Compound & System & Theory & Remark & Result \\
\hline
reaction Mo(C$_6$H$_6$)(CO)$_3$* + O* → Mo(C$_6$H$_6$)(CO)$_2$* + CO$_2$* on Mo(110) precovered with 9.1 O per nm² & supercell area of 1.75 nm² & rev-vdW-DF2 & this method missed its lab check on clean surfaces' barriers; the barrier may be far too high, as the path may not begin at the reactant's lowest pose; the clean surface's cell may differ in width; the clean surface's value is doubtful & E$_{TS}$(covered) − E$_{TS}$(clean), both relative to the gas phase 3.47 eV \\
CH$_3$CHCHC(CH$_3$)O/Ni$_2$Al$_3$(10$\bar{1}$1) (Al-terminated) & - & detailed balance with unit sticking on RPBE//rev-vdW-DF2 & the same calculation in rev-vdW-DF2 missed its lab check on binding energies & desorption rate constant at 200 °C, log10(k/s⁻¹) -1.8; desorption rate constant at 300 °C, log10(k/s⁻¹) 1.8; desorption rate constant at 400 °C, log10(k/s⁻¹) 4.3 \\
gaseous SiCl(OH)2 & name: chlorodihydroxosilicon & binary-encounter-Bethe (BEB) theory on G0W0 levels//ωB97X-D3(BJ) & not checked against measurements & E(σ$_{max}$) for electron-impact ionization 78 eV \\
the first transition state in the aqueous cleavage of the Si-O bond of Si(CH3)(OH)2-OSiH3 (a cluster model of a low-k organosilicate) by water & 2 further explicit waters, in pure water, associative path; at this point: Si-O forms and 2 H transfers & B3LYP-D4/C-PCM & - & internuclear distance of the scissile Si–O bond to the leaving group 1.803 Å; magnitude of the imaginary frequency ν‡ 351 cm^-1; bond-forming Si–O distance 1.804 Å; ∠(forming bond, bond to LG) 174 ° \\
4H-SiC & C$_{\mathrm{Si}}$–N$_{\mathrm{C}}$ pair, 4H polytype, charge 0, Cs symmetry, local vibrational mode: the 3rd highest of 3, mostly of atoms other than the defect's C and N, in a phonon gap & r²SCAN & its lab check passed, but had no case like this & harmonic frequency 708 cm^-1 \\
glassy SnO$_2$ & one triplet O2 molecule & r2SCAN on r2SCAN+rVV10 geometries & not checked against measurements; a learned potential made the glass; the search can miss sites where the gas takes an electron or reacts; in some cells the gas is partly an ion, which semilocal DFT favours, or some of the gas's spin passes to the glass, or a lower path may be missing, or what the saddle joins is unconfirmed, or the barrier is only a lower bound for its path, or the top is approximate, as no saddle converged, or one of the path's saddles is unconfirmed, so the barrier may be too low & median permeation barrier over 5 cells (highest point on the lowest-barrier path through the glass, relative to the free gas) 4.05 eV; migration barrier from the lowest-energy site to the highest saddle point on the most favorable path through the glass, median across 5 simulation cells 2.71 eV \\
N$_2$O(ads) → N$_2$(ads) + O(ads) on Ru(0001) with 1.3 nm⁻² of preadsorbed hexafluoroacetylacetonate & 1.59 nm² cell, hfac: hexafluoroacetylacetonate & RPBE//rev-vdW-DF2 & - & activation energy (E$_a$) relative to the adsorbed reactant state 0.21 eV; reverse E$_a$ relative to isolated adsorbed products 3.33 eV; transition-state energy relative to the gas-phase reactant 0.10 eV \\
monoclinic Ga$_2$O$_3$ & Ag$_{\mathrm{Ga}}$, Ga site (6 × O, 1.94–2.07 Å), q = +2 & r²SCAN & - & mean net Bader charge of 2 oxygen atoms located 2.0 Å from the center of the defect (algebraically lower of 2 site types there) -1.08 e; O Bader charge averaged over 2 atoms of the type with the higher signed value among 2 types 2.0 Å from the defect center -1.03 e; average Bader charge of 2 O atoms 2.1 Å from the defect center -1.09 e; average Bader charge of 4 Ga atoms 3.1 Å from the defect center 2.00 e; average Bader charge of 5 Ga atoms 3.4 Å from the defect center 1.92 e; Bader effective charge of an individual O atom at a distance of 3.4 Å from the defect center -1.29 e \\
β-Si3N4(0001) with 6.0 NH2 and 6.0 NH per nm² & C atom (in a molecule with no bond to the surface; bonded to 3 H and N; one of 10 alike) of intact adsorbed Ta(NMe2)5, coverage 0.67 per nm² & PBEsol ΔSCF on r2SCAN+rVV10 geometries & not checked against measurements & C 1s core-level shift referenced to C with 3 H neighbours and one N neighbour in Ta(NMe2)5 vapour -0.75 eV \\
zinc-blende GaAs & Mg$_{\mathrm{Ga}}$–H$_{\mathrm{i}}$ pair, charge 0, atom: As with 3 Ga at 2.42 to 2.43 Å and 1 Mg at 2.48 Å, 2.5 Å from the defect & PBEsol ΔSCF on r2SCAN geometries & such values missed their lab check; one k-point can split like atoms by about 0.3 eV & As 3d binding energy shift with respect to the pristine bulk -0.36 eV \\
solid Ti(C12H21Si)2(NH2) (C12H21Si has SMILES Cc1c(C)c([Si](C)(C)C)[c-](C)c1C) & molecular crystal, space group P-1, 2 formula units per primitive cell & PBE0-D4//rev-vdW-DF2 & the same calculation in rev-vdW-DF2 missed its lab check on differences between like compounds & sublimation energy excluding zero-point and thermal contributions 124.4 kJ mol⁻¹; molar enthalpy of sublimation at T = 298 K, taken as the electronic sublimation energy minus 2RT 119.4 kJ mol⁻¹; ΔE$_{disp}$ (D4 part of the static sublimation energy) 151.7 kJ mol⁻¹ \\
AlN in the NaCl (B1) structure containing 4.17% boron and 4.17% lutetium on the metal sites & zero stress, one Al$_{44}$B$_2$Lu$_2$N$_{48}$ special quasirandom structure (SQS) & r²SCAN & not checked against measurements & a-axis length 4.087 Å \\